Computed values

* HMe-amd adsorbed on Ir(111), HMe-amd: N,N'-dimethylacetamidine: r²SCAN+rVV10//rev-vdW-DF2 (remark: the same calculation in rev-vdW-DF2 missed its lab check on binding energies) harmonic free energy of adsorption at 10 Pa (200 °C) -1.01 eV, harmonic free energy of adsorption at 10 Pa (300 °C) -0.68 eV, harmonic free energy of adsorption at 10 Pa (400 °C) -0.35 eV
* O2 on Ru(10-15): RPBE//rev-vdW-DF2 (remark: the same calculation in rev-vdW-DF2 missed its lab check on binding energies; some starts fell apart, so it may be short-lived) harmonic free energy of adsorption at 10 Pa (200 °C) -1.05 eV, harmonic free energy of adsorption at 10 Pa (300 °C) -0.81 eV, harmonic free energy of adsorption at 10 Pa (400 °C) -0.57 eV
* MoOF adsorbed on Mo(111): r²SCAN+rVV10//rev-vdW-DF2 (remark: the same calculation in rev-vdW-DF2 missed its lab check on binding energies) harmonic free energy of adsorption at 10 Pa (200 °C) -5.23 eV, harmonic free energy of adsorption at 10 Pa (300 °C) -4.93 eV, harmonic free energy of adsorption at 10 Pa (400 °C) -4.64 eV
* SiH2F2 adsorbate on a Mo/Si-terminated (110) slab of tetragonal MoSi2: rev-vdW-DF2 (remark: this method missed its lab check on binding energies) harmonic free energy of adsorption at 10 Pa (200 °C) -0.08 eV, harmonic free energy of adsorption at 10 Pa (300 °C) 0.17 eV, harmonic free energy of adsorption at 10 Pa (400 °C) 0.42 eV
* SiI4 adsorbed on Si-terminated t-WSi2(112): r²SCAN+rVV10//rev-vdW-DF2 (remark: the same calculation in rev-vdW-DF2 missed its lab check on binding energies; a pose with a barely broken bond is lower; some starts fell apart, so it may be short-lived) harmonic free energy of adsorption at 10 Pa (200 °C) 0.54 eV, harmonic free energy of adsorption at 10 Pa (300 °C) 0.80 eV, harmonic free energy of adsorption at 10 Pa (400 °C) 1.05 eV
* AlHCl2 on Rh(111): optB88-vdW//rev-vdW-DF2 (remark: the same calculation in rev-vdW-DF2 missed its lab check on binding energies) harmonic free energy of adsorption at 10 Pa (200 °C) -1.55 eV, harmonic free energy of adsorption at 10 Pa (300 °C) -1.30 eV, harmonic free energy of adsorption at 10 Pa (400 °C) -1.05 eV
* SiH3N(CH3)2 on W(110): RPBE//rev-vdW-DF2 (remark: the same calculation in rev-vdW-DF2 missed its lab check on binding energies) harmonic free energy of adsorption at 10 Pa (200 °C) -0.60 eV, harmonic free energy of adsorption at 10 Pa (300 °C) -0.29 eV, harmonic free energy of adsorption at 10 Pa (400 °C) 0.01 eV
* C2H2 adsorbed on Si-terminated TiSi2(111) (Strukturbericht C54): rev-vdW-DF2 (remark: this method missed its lab check on binding energies) harmonic free energy of adsorption at 10 Pa (200 °C) -1.18 eV, harmonic free energy of adsorption at 10 Pa (300 °C) -0.92 eV, harmonic free energy of adsorption at 10 Pa (400 °C) -0.66 eV
* CH3N(CH3)CH2C(CH3)O(ads) on the mixed Ni–Si termination of NiSi(010) (unit cell edges b < a < c): r²SCAN+rVV10//rev-vdW-DF2 (remark: the same calculation in rev-vdW-DF2 missed its lab check on binding energies) harmonic free energy of adsorption at 10 Pa (200 °C) -1.72 eV, harmonic free energy of adsorption at 10 Pa (300 °C) -1.39 eV, harmonic free energy of adsorption at 10 Pa (400 °C) -1.05 eV
* cyclo-CH2CH2CH2CHCH_ads at the Al/Ni-terminated NiAl(110) surface: optB88-vdW//rev-vdW-DF2 (remark: the same calculation in rev-vdW-DF2 missed its lab check on binding energies) harmonic free energy of adsorption at 10 Pa (200 °C) 0.59 eV, harmonic free energy of adsorption at 10 Pa (300 °C) 0.83 eV, harmonic free energy of adsorption at 10 Pa (400 °C) 1.06 eV
* CH3CH(CH3)CH3/RuAl(100) (Al-terminated): r²SCAN+rVV10//rev-vdW-DF2 (remark: the same calculation in rev-vdW-DF2 missed its lab check on binding energies) harmonic free energy of adsorption at 10 Pa (200 °C) 0.70 eV, harmonic free energy of adsorption at 10 Pa (300 °C) 0.91 eV, harmonic free energy of adsorption at 10 Pa (400 °C) 1.12 eV
* AlH(N(CH3)2)2 adsorbed on Al-terminated γ-TiAl(110): RPBE//rev-vdW-DF2 (remark: the same calculation in rev-vdW-DF2 missed its lab check on binding energies) harmonic free energy of adsorption at 10 Pa (200 °C) -0.06 eV, harmonic free energy of adsorption at 10 Pa (300 °C) 0.26 eV, harmonic free energy of adsorption at 10 Pa (400 °C) 0.57 eV
* Al(C2H5)2F adsorbed on Al-terminated Al3Ti(110): optB88-vdW//rev-vdW-DF2 (remark: the same calculation in rev-vdW-DF2 missed its lab check on binding energies; some starts fell apart, so it may be short-lived) harmonic free energy of adsorption at 10 Pa (200 °C) -0.05 eV, harmonic free energy of adsorption at 10 Pa (300 °C) 0.23 eV, harmonic free energy of adsorption at 10 Pa (400 °C) 0.51 eV
* MoF3/Mo3Si(110) (Si-terminated): RPBE//rev-vdW-DF2 (remark: the same calculation in rev-vdW-DF2 missed its lab check on binding energies) harmonic free energy of adsorption at 10 Pa (200 °C) -1.17 eV, harmonic free energy of adsorption at 10 Pa (300 °C) -0.89 eV, harmonic free energy of adsorption at 10 Pa (400 °C) -0.61 eV
* SiH2Br2 adsorbed on Si-terminated NbSi2(10-12): optB88-vdW//rev-vdW-DF2 (remark: the same calculation in rev-vdW-DF2 missed its lab check on binding energies; some starts fell apart, so it may be short-lived) harmonic free energy of adsorption at 10 Pa (200 °C) 0.35 eV, harmonic free energy of adsorption at 10 Pa (300 °C) 0.62 eV, harmonic free energy of adsorption at 10 Pa (400 °C) 0.87 eV